Calculated properties

formula  space group  case  method  remark  result
(01$\bar{1}$2)-oriented trigonal TlLa$_{12}$Ag$_{3}$Ge$_{4}$S$_{28}$ surface  P3  -  r²SCAN  perhaps lowered by a distortion  E$_{surf}$ 0.63 J/m^2
alpha-AgSbS2  C2/c  neutral Sb vacancy  r²SCAN+rVV10  -  net moment change per monovacancy (ΔM$_{vac}$) 0.84 Bohr magnetons
tetragonal Zr$_{5}$BN$_{4}$  I4/m  -  r²SCAN  -  H adsorption energy (r2SCAN) -0.27 eV
trigonal yttrium carbide Y$_{3}$C$_{2}$  P$\bar{3}$m1  -  r²SCAN  -  compression modulus 57 GPa
monoclinic barium cobalt niobium oxide Ba$_{8}$CoNb$_{7}$O$_{28}$  Cm  -  HSEsol  -  density ρ 4.35 g/cc; energy above the lowest-energy combination of other phases 161 meV per atom
(1 2 0)-oriented orthorhombic barium zinc antimonide Ba$_{2}$ZnSb$_{2}$ surface  Ibam  -  r²SCAN+rVV10  -  E$_{surf}$ 0.58 J/m^2
HfOS  P4/nmm  neutral Hf vacancy, Hf-rich  r²SCAN  -  formation enthalpy 9.42 eV
Sc2GeSe4  Fd-3m  Bi on Se's site  the study of a defect (r²SCAN+rVV10, against HSE06's band edges)  -  ΔE$_{f}$ of the defect at midgap under optimal growth conditions for its formation 2.19 eV
orthorhombic Ca-Ga compound Ca$_{3}$Ga$_{4}$  Immm  -  r²SCAN  -  net spin moment 0.00 μB/atom
tetragonal ordered CuZn$_{2}$Ga$_{0.125}$Al$_{0.875}$S$_{4}$  I$\bar{4}$2m  -  B3LYP  -  computed SOC-corrected band gap 3.04 eV; density ρ 3.66 g/cc; energy above the lowest-energy combination of other phases 1 meV per atom
NbSe2  P-6m2  -  r²SCAN+D4  the magnetic order is undecided  maximum local moment m$_{max}$ 0.56 Bohr magnetons; J$_{s}$ 0.15 T; absolute DOS spin polarization at E$_{F}$ 66 %; energy advantage of parallel spin alignment over the best alternative arrangement 1 meV per magnetic atom
rhombohedral GaGeSe  R$\bar{3}$m  -  r²SCAN+D4  -  V/N 24.2 A^3/atom
(1 0 0)-oriented cubic Ba-Ir-In compound Ba$_{3}$Ir$_{4}$In$_{4}$ surface  I$\bar{4}$3m  -  r²SCAN  -  E$_{surf}$ 0.99 J/m^2
tetragonal K-Au-Cd compound KAuCd$_{3}$  I4mm  -  r²SCAN  -  V/N 26.8 A^3/atom
Sr3Sn2O7  Cmcm  -  a search for hops corrected in HSE06 (with a learned potential, which alone relaxed some or all structures)  -  HSE06 migration barrier of interstitial H along the lowest-energy path 0.344 eV
orthorhombic Sc-Pd-Ga compound Sc$_{5}$Pd$_{2}$Ga$_{5}$  Immm  -  GGA-PBEsol  -  shear modulus 47 GPa; Young's modulus 121 GPa